Formula, Symmetry, Theory, Remark, E_form [eV atom⁻¹], observed
BaCuPO4, "I-4, #82", r²SCAN, -, -2.35, -
Ti4CdAu, "Pmmn, #59", GAM, -, -0.07, -
Nb2N (diniobium nitride), "I41/amd, #141", PBEsol, -, -1.00, Nb2N (phase not stated): formation enthalpy -59.9 kcal/mol (298 K)
Rh3Ni5, I-4m2, r²SCAN, doubtful, 0.02, -
CaTaNO2, P4mm, RPA@r2SCAN, -, -2.50, -
BaCuSbTe3, "P21/m, #11", SG4, -, -0.62, -
Ag2SO3 (silver sulfite), "P21/c, #14", r²SCAN, -, -0.83, "formation enthalpy -117.3 kcal/mol, or -0.8478 eV/atom (298 K)"
Ta3Co7MoAl, "P3m1, #156", PET-OMat-S (machine-learned potential), -, -0.22, -
P2S2Te, I4/mmm, r2SCAN-L, -, 0.48, -
Ba2LuBiO6, C2/m, MACE-MPA-0 (machine-learned potential), -, -2.61, -
Pd3Mn7, C2/m, HSE06, doubtful: it includes the strain energy of another functional's geometry, 0.10, -
ScTiRu, P-62m, PET-OMat-S (machine-learned potential), -, -0.38, -
WCoGe, "Pnma, #62", N12, -, -0.22, -
TiZr2Ru4Ge2Si2, Immm, r2SCAN+D3(BJ), -, -0.74, -
RhNi3Ag2, "Amm2, #38", r2SCAN+rVV10, doubtful: it includes the strain energy of another functional's geometry, 0.29, -
V4Fe2NiPtSn4, "I-4, #82", LDA, doubtful: it includes the strain energy of another functional's geometry, -0.13, -
CaGe2P2, "R-3m, #166", r2SCAN+rVV10, doubtful: it includes the strain energy of another functional's geometry, -0.49, -
Zr3Te2Se, "R32, #155", LDA, -, -1.16, -
MgSc2S4 (magnesium scandium sulfide), "R-3m, #166", PET-OMat-S+D3(BJ) (machine-learned potential), -, -1.65, -
NaAlTe2, "I-42d, #122", LDA, -, -0.67, -
SnPb4Se5, "R-3m, #166", OFR2, doubtful: it includes the strain energy of another functional's geometry, -0.59, -
La4PtCu2Pd, "Pmm2, #25", PBEsol, -, -0.53, -
Sb2SSe2, "R3m, #160", SevenNet-l3i5 (machine-learned potential), doubtful: it includes the strain energy of another functional's geometry, -0.23, -
ordered Ga0.4Al0.6P, "Cm, #8", r²SCAN, -, -0.65, -
HgMg3S3Te, "R3m, #160", r²SCAN, -, -1.18, -
CoAgRu6, "P2/m, #10", PBEsol, -, 0.27, -
La3Tl4Sn2, "C2/m, #12", SCAN+rVV10, doubtful: it includes the strain energy of another functional's geometry, -0.69, -
CaCdTi4O8, "Amm2, #38", r²SCAN, -, -2.92, -
Ag2Mo2O7 (silver dimolybdate), "P-1, #2", HSE06, -, -1.43, -
Rh8Cu, "I4/mmm, #139", SevenNet-l3i5 (machine-learned potential), -, 0.00, -
Nb3Co3Ge2Si, "P-62m, #189", mBEEF, doubtful: it includes the strain energy of another functional's geometry, -0.49, -
HgGaSbTe, "R3m, #160", PBEsol+D3(BJ), -, -0.10, -